Calculated properties

Within r2SCAN, La2MoO6 (lanthanum molybdenum oxide) in C2/c, no. 15 (remark: without LO-TO splitting) is found to have a highest Γ-point phonon frequency of 853 cm⁻¹.

Within r2SCAN, Nb2C (niobium subcarbide) in P-3m1, no. 164 is found to have an elastic compliance sum S11 + S12 at 0 K of 2.00 1/TPa, a s13(0 K) of -0.56 1/TPa and a s33(0 K) of 2.62 1/TPa.

NiAs-type titanium(II) sulfide was studied in r2SCAN, where its 1D u_rms(Ti) at 0 K equals 0.043 Å and its 1D u_rms(S) at 0 K equals 0.044 Å.

Ca3SF3 in R-3, no. 148 (at 600 kelvin) was studied in r2SCAN, where its frequency at 50% cumulative lattice thermal conductivity for 100 nm grains equals 80 cm⁻¹ and its frequency at 90% cumulative lattice thermal conductivity for 100 nm grains equals 179 cm⁻¹.